Simulation summary

Within r2SCAN+U, CrTc2O2F7 [C2] is found to have a largest atomic magnetic moment of 2.39 Bohr magnetons, a magnetization of 0.00 T and a min(E_non-FM) − EFM of -127 meV per magnetic atom.
SrGe₂Si₂O₇ [R3̄] was studied in AFQMC on cohesion (against r2SCAN), where its AFQMC correction to the cohesive energy equals 0.00 eV/atom.